First-principles data

Within OFR2, V₂Ru₃In [P4/mmm] is found to have a DOS within ~0.2 eV of E_F of 1.019 states/eV per atom.
B₅PAs₃Sb [R3m] was studied in PET-OMat-S+D3(BJ) (machine-learned potential), where its second-order elastic constant C44 equals 104.8 GPa, its Voigt-Reuss-Hill Poisson ratio ν_VRH equals 0.161, its empirically estimated Vickers hardness equals 17.26 GPa, its longitudinal wave speed c_L in a polycrystal equals 7.429 km/s, its transverse wave speed c_T in a polycrystalline solid equals 4.723 km/s and its θ_D^el equals 641.7 K.
GaIn₂B₂N₅ [Cm] was studied in r²SCAN, where its average ε_∞ equals 6.478 and its long-wavelength refractive index n_∞ averaged over polarisation directions equals 2.545.
HfTiO₄ (hafnium titanate) [Pmc2₁] was studied in r²SCAN, where its lattice parameter along the a axis equals 3.860 Å, its unit-cell parameter b equals 9.329 Å, its c equals 6.132 Å, its mass density equals 4.367 g/cc and its average nearest-neighbor distance equals 1.894 Å. Measurements on HfTiO4 (Pbcn) find a density of 7.21 g/cm³.
Within LDA (VWN), LiPd2Ni9 [P-3m1] (on the lattice of LiPd2Cu9) is found to have a calculated band-gap energy of 0.00 eV.
cubic magnesium peroxide was studied in PBEsol, where its mean atomic volume equals 9.5 Å³ per atom.
Within r²SCAN, CsLiCu₂Br₄ [I222] (+0.5% [100] uniaxial strain) is found to have a lowest optical-branch frequency at the BZ center (negative for an imaginary mode) of 14.70 1/cm, an average ε_∞ of 3.014 and a long-wavelength refractive index n_∞ averaged over polarisation directions of 1.736.
Ga₂AlB₂P₅ [R3m] was studied in vdW-DF-cx, where its CBM effective mass equals 0.42 m₀.
Zn₂SnSiP₄ [I4̄] was studied in PET-MAD-S 1.6 (machine-learned potential), where its B_0 equals 73 GPa.
Within r2SCAN0, Pb₂Sn₂Se₂TeS [Cm] (+1.6% [010] uniaxial strain) is found to have a mean atomic volume of 29.6 Å³ per atom.
RaMgPH [P3m1] was studied in r²SCAN, where its m_h* (harmonic average over directions) equals 0.848 m₀.
WRuCoNi [Pmmm] (ε_biax = +1% in the (001) plane) was studied in r2SCAN+rVV10, where its DOS within ~0.2 eV of E_F equals 0.625 states/eV per atom, its mean Fermi speed equals 3.581 10⁵ m/s, its spin polarization ratio near the Fermi energy equals 23.19 %, its maximum local spin moment equals 1.227 Bohr magnetons, its E_strain equals 3.592 meV atom⁻¹ and its ⟨σ_∥⟩ (tension positive) equals 4.221 GPa.
Within rVV10, Sn₄Te₃S₂Se₃ [Cm] is found to have a mass density of 5.620 g/cc, an average nearest-neighbor distance of 2.788 Å, a lattice parameter along the a axis of 13.86 Å, a unit-cell parameter b of 8.008 Å, a c of 6.169 Å and an angle β between the conventional lattice vectors a and c of 91.39 degrees.
Within HSE06, Co₄Ni₂Pt₃ [C2/m] is found to have a calculated band-gap energy of 0.00 eV.
LiZn2GaS4 [I-42m] was studied in PBEsol, where its mean atomic volume equals 19.3 Å³ per atom.
Ti₃S₅O [P31m] was studied in PBEsol+DMFT, where its calculated band-gap energy equals 0.81 eV.
TaNb₂Mo₅ [I4/mmm] was studied in LDA+SOC, where its DOS within ~0.2 eV of E_F equals 0.518 states/eV per atom.
Within r2SCAN+rVV10, TiGe₂O₆ [P3̄1m] (at the lattice parameters of TiSn₂O₆) is found to have a calculated band-gap energy of 1.69 eV.
Within PET-OMAD-S (machine-learned potential), YCuZn [Cmcm] is found to have a B_0 of 82 GPa.
Within PET-MAD-S 1.6 (machine-learned potential), Sr2PdZnN [P4/mmm] is found to have a second-order elastic constant C44 of 33.89 GPa, a Voigt-Reuss-Hill Poisson ratio ν_VRH of 0.257, a longitudinal wave speed c_L in a polycrystal of 4.452 km/s, a transverse wave speed c_T in a polycrystalline solid of 2.547 km/s and a θ_D^el of 302.8 K.
Within PET-MAD-S 1.6 (machine-learned potential), KMgPCl₆ [P312] is found to have a shear modulus (VRH average) of 7.74 GPa, an isotropic Young's modulus in the Voigt–Reuss–Hill (VRH) scheme of 20.51 GPa, a second-order elastic constant C11 of 39.19 GPa, a second-order elastic constant C12 of 24.67 GPa, a second-order elastic constant C13 of 12.25 GPa and a second-order elastic constant C33 of 19.03 GPa.
Within MS-B86bl, K3WS4 [I-43m] is found to have a mean atomic volume of 31.3 Å³ per atom.
Li4CuSi [P4/mmm] was studied in PBEsol, where its lowest optical-branch frequency at the BZ center (negative for an imaginary mode) equals 80.98 1/cm.
Within PBEsol, Cu₇Ge [Fm3̄m] is found to have a B_0 of 158 GPa.
NiPtB2 [I-4m2] (at 4.5 GPa) was studied in PBEsol, where its lowest optical-branch frequency at the BZ center (negative for an imaginary mode) equals 151.9 1/cm.
Cu₃AgIn₂ [P1] was studied in PET-OMat-S (machine-learned potential) (remark: doubtful), where its θ_D^el equals 261.4 K.
Within rMS-RPBEl, La3Au3Bi2SbH3 [R3] is found to have a calculated band-gap energy of 0.21 eV.
Within MS-PBEl, chalcopyrite CuBSe₂ (-1.5% [110] uniaxial strain) is found to have a calculated band-gap energy of 1.75 eV.
Within MACE-MPA-0+D3(BJ) (machine-learned potential), monoclinic arsenic triselenide [P2₁/c] (remark: doubtful: it relaxed to a cell whose proportions differ from the given one's by over 8%) is found to have a lowest optical-branch frequency at the BZ center (negative for an imaginary mode) of 10.55 1/cm.
Within AFQMC, Mg₂C₃ (magnesium sesquicarbide) [C2/m] is found to have a cohesion energy of 5.011 eV/atom.
Within HSE06, HgMg3TeSe3 [R3m] is found to have a calculated band-gap energy of 1.96 eV.
La₂SnSe₄ [C2/m] (at the lattice parameters of Y₂SnSe₄) was studied in r²SCAN, where its average nearest-neighbor distance equals 2.875 Å and its mean distance d_avg of the 6 nearest atoms from the La site equals 2.967 Å.